DFT results

1. Ti<sub>3</sub>Se<sub>7</sub> (No. 2), element: Mg: the filling of voids (a learned potential's choice of filling) Mg atoms taken up per formula unit 0.5